## Pd3CeAs2 in C2/m, #12
r2SCAN results
electrons per atom (filled shells, As 4s): 1.6
band centre from the Fermi level (filled shells, As 4s): -11.81 eV
electrons per atom (filled shells, As 4p): 3.6
band centre from the Fermi level (filled shells, As 4p): -4.03 eV

## Pd3CaBa2O6 in Fmmm, #69
r2SCAN results
electrons per atom (filled shells, Ba 5p): 5.9
band centre from the valence band top (filled shells, Ba 5p): -12.19 eV
electrons per atom (filled shells, Pd 4d): 8.6
band centre from the valence band top (filled shells, Pd 4d): -2.80 eV
electrons per atom (filled shells, O 2p): 5.1
band centre from the valence band top (filled shells, O 2p): -3.44 eV

## InRh2Y4Ge4 in C2/m, #12
r2SCAN results
electrons per atom (filled shells, In 5p): 2.1
band centre from the Fermi level (filled shells, In 5p): -2.82 eV
electrons per atom (filled shells, Ge 4s): 1.3
band centre from the Fermi level (filled shells, Ge 4s): -9.08 eV
electrons per atom (filled shells, Ge 4p): 2.9
band centre from the Fermi level (filled shells, Ge 4p): -3.07 eV

## Pd4BaAs2 in Cmmm, #65
r2SCAN results
electrons per atom (filled shells, Ba 5p): 6.0
band centre from the Fermi level (filled shells, Ba 5p): -13.58 eV
electrons per atom (filled shells, Pd 4d): 9.3
band centre from the Fermi level (filled shells, Pd 4d): -2.84 eV
electrons per atom (filled shells, As 4s): 1.7
band centre from the Fermi level (filled shells, As 4s): -11.45 eV

## NiGdGeSi in Cmcm, #63
r2SCAN results
electrons per atom (filled shells, Gd 5d): 2.3
band centre from the Fermi level (filled shells, Gd 5d): -2.99 eV
electrons per atom (filled shells, Gd 4f): 7.1
band centre from the Fermi level (filled shells, Gd 4f): -5.28 eV
electrons per atom (filled shells, Ni 3d): 8.9
band centre from the Fermi level (filled shells, Ni 3d): -2.62 eV

## VTa3 in Cmcm, #63
r2SCAN results
electrons per atom (filled shells, Ta 5d): 4.1
band centre from the Fermi level (filled shells, Ta 5d): -1.83 eV
electrons per atom (filled shells, V 3d): 3.8
band centre from the Fermi level (filled shells, V 3d): -1.54 eV

## TiNaO2 in C2/m, #12
r²SCAN+U results
electrons per atom (filled shells, Ti 3d): 2.2
band centre from the valence band top (filled shells, Ti 3d): -3.36 eV
electrons per atom (filled shells, O 2p): 5.1
band centre from the valence band top (filled shells, O 2p): -4.79 eV

## Rb2Ce2PaSe6 in C2/m
r²SCAN+rVV10 results
electrons per atom (filled shells, Rb 4p): 6.0
band centre from the valence band top (filled shells, Rb 4p): -11.84 eV
electrons per atom (filled shells, Ce 5d): 1.7
electrons per atom (filled shells, Ce 4f): 1.2
band centre from the valence band top (filled shells, Ce 4f): -0.46 eV
electrons per atom (filled shells, Pa 6d): 2.4

## Ca4Ti4O11 in Pm
r²SCAN+U results
electrons per atom (filled shells, Ti 3d): 2.0
band centre from the valence band top (filled shells, Ti 3d): -5.20 eV
electrons per atom (filled shells, O 2p): 5.1
band centre from the valence band top (filled shells, O 2p): -4.83 eV

## La2Pt4GaSn3 in P-4m2
r2SCAN results
electrons per atom (filled shells, La 5d): 2.1
band centre from the Fermi level (filled shells, La 5d): -2.45 eV
electrons per atom (filled shells, La 4f): 0.2
band centre from the Fermi level (filled shells, La 4f): -1.92 eV
electrons per atom (filled shells, Pt 5d): 9.0
band centre from the Fermi level (filled shells, Pt 5d): -3.50 eV

## C12H12HgN6O8 in P-1, #2
r²SCAN+rVV10 results
electrons per atom (filled shells, Hg 5d): 9.9
band centre from the valence band top (filled shells, Hg 5d): -4.92 eV
electrons per atom (filled shells, C 2p): 2.7
band centre from the valence band top (filled shells, C 2p): -5.18 eV
electrons per atom (filled shells, O 2p): 4.6
band centre from the valence band top (filled shells, O 2p): -3.05 eV

## OsRb2O2F4 in C2/m, #12
r2SCAN results
electrons per atom (filled shells, Rb 4p): 6.0
band centre from the valence band top (filled shells, Rb 4p): -9.39 eV
electrons per atom (filled shells, Os 5d): 5.1
band centre from the valence band top (filled shells, Os 5d): -4.71 eV
electrons per atom (filled shells, O 2p): 4.7
band centre from the valence band top (filled shells, O 2p): -3.45 eV

## EuBF4Cl in Pmn2_1, #31
r2SCAN results
electrons per atom (filled shells, Cl 3p): 5.4
band centre from the valence band top (filled shells, Cl 3p): -5.23 eV
electrons per atom (filled shells, F 2p): 5.1
band centre from the valence band top (filled shells, F 2p): -8.44 eV

## Ga5Fe2Y4 in P2/m, #10
r2SCAN results
electrons per atom (filled shells, Ga 4p): 2.3
band centre from the Fermi level (filled shells, Ga 4p): -2.31 eV

## Ni2LuSi2 in I4/mmm, #139
r2SCAN results
electrons per atom (filled shells, Lu 5d): 2.4
band centre from the Fermi level (filled shells, Lu 5d): -3.27 eV
electrons per atom (filled shells, Lu 4f): 14
band centre from the Fermi level (filled shells, Lu 4f): -4.71 eV
electrons per atom (filled shells, Ni 3d): 8.9
band centre from the Fermi level (filled shells, Ni 3d): -2.45 eV

## ZrCu2Te2Se in C2/m, #12
r2SCAN results
electrons per atom (filled shells, Te 5p): 4.5
band centre from the valence band top (filled shells, Te 5p): -3.26 eV
electrons per atom (filled shells, Se 4p): 4.6
band centre from the valence band top (filled shells, Se 4p): -3.78 eV